DFT results

r2SCAN+rVV10 run on bare Cu(110), full inhibitor layer of (dimethylamino)trimethylsilane (bound by SiMe3(NMe2) → SiC5H14N* + ½ H2), 1.08 nm² cell, 1.9 molecules per nm² (remark: this method missed its lab check on layers' densities and losses) finished: mean energy of reaction per molecule = -0.92 eV, energy change on re-adsorption of the most loosely bound inhibitor molecule = -0.83 eV
RPBE//rev-vdW-DF2 run on *SiBrCl → *SiCl + *Br on t-WSi2(112) (tetragonal phase, Si-terminated) finished: transition-state energy relative to the adsorbed reactant = 0.19 eV
DFT-HSE06 run on B-tantalum pentoxide [C2/c], Mg incorporated on the Ta sublattice (Mg_Ta) (remark: this charge state isn't settled) finished: distance between Mg and its nearest neighbor O in the +1 charge state = 2.00 Å, off-center displacement of Mg (charge state +1) = 0.31 Å, distance between Mg and its nearest neighbor O in the 0 charge state = 2.00 Å, off-center displacement of Mg (charge state 0) = 0.38 Å, distance between Mg and its nearest neighbor O in the -3 charge state = 1.96 Å, off-center displacement of Mg (charge state -3) = 0.07 Å
r2SCAN+rVV10 run on hydroxylated beta-Ga2O3 (010) surface with 5.8 terminal and 5.8 bridging OH groups per square nanometre, reaction OH* + aniline → NHPh* + H2O (surface group's replacement), 1.37 nm² cell (remark: not checked against measurements; a higher saddle may lie on the way; the barrier may be largely the molecule's release from another site) finished: forward reaction barrier from the adsorbed state = 1.04 eV, transition state energy with respect to the isolated reactants = -0.31 eV, Eb,rev referenced to the adsorbed products = 0.07 eV, energetic span δE, max(Ej − Ei) with state j after state i, desorption included = 1.57 eV
PBE0-D3(BJ) run on gaseous MgCpMe finished: permanent electric dipole moment = 0.72 D, HOMO level = -6.88 eV, calculated frontier orbital energy gap = 6.43 eV, vibrational zero-point energy = 310.2 kJ mol⁻¹, standard molar entropy at 298 K = 346 J/(mol K), calculated harmonic wavenumber of the strongest IR absorption band = 802 cm-1
HSE06-D3(BJ)//r2SCAN+rVV10 run on Si(111) with one H on each top Si atom, etch step (*Si)3SiF + HF(g) + HF(g) → (*Si)2SiF2 + *SiH + HF(g) (HF breaking the Si-Si back bond, with a second HF as the proton's relay), 1.15 nm² cell (remark: not checked against measurements) finished: total co-adsorption energy of the two molecules in the initial state, negative for binding = -0.65 eV, overall reaction energy, separated reactants to separated products = -0.41 eV, energy of the adsorbed product state with respect to the separated reactants = -0.65 eV, desorption energy (E_des) of the gas-phase product = 0.24 eV
r2SCAN+rVV10 run on HNMe2 adsorbed on bare β-Si3N4(0001), coverage 0.67 per nm², intact (remark: the surface is metastable, as it has a lower form) finished: shortest bond from adsorbate N to surface Si = 1.88 Å, shortest H···acceptor distance in an N-H···N hydrogen bond from the adsorbate = 1.75 Å, largest-magnitude change in C-N bond length on adsorption (signed) = 0.040 Å, largest-magnitude change in N-H bond length on adsorption (signed) = 0.040 Å, largest-magnitude change in C-H bond length on adsorption (signed) = -0.013 Å
DFT (LDA) run on 1L-Ga2Se3 (α-In2Se3 type), at -2% biaxial strain, relaxed from a polar start, fourfold metal below and sixfold above (remark: not checked against measurements) finished: lattice parameter = 3.661 Å, geometric thickness (between the outermost planes of atomic centers) = 6.33 Å, height of the middle anion above the metals' mean = 0.366 Å, perpendicular 2D polarization P⊥ (positive from bottom to top) = -11.03 pC/m, electrostatic potential difference (top vacuum minus bottom vacuum) = -1.246 V, mean in-plane 2D stress (positive if tensile) = -2.93 N/m